DFT results

| formula | symmetry | case | theory | remark | result |
|---|---|---|---|---|---|
| alpha-NaFeO2-type SrHfN2 | R-3m | Nb on Hf's site | DD-RSH-CAM | - | transition level above valence band (+1/0) 1.27 eV; transition level below conduction band (+1/0) 0.00 eV |
| rutile TiO2 | P42/mnm | F on O's site next to a vacancy of O | HSE06 hybrid DFT | sensitive to the host's soft mode; F_O–v_O(+3) may not be converged | transition level above valence band (+3/+1) 3.14 eV; transition level below conduction band (+3/+1) 0.25 eV |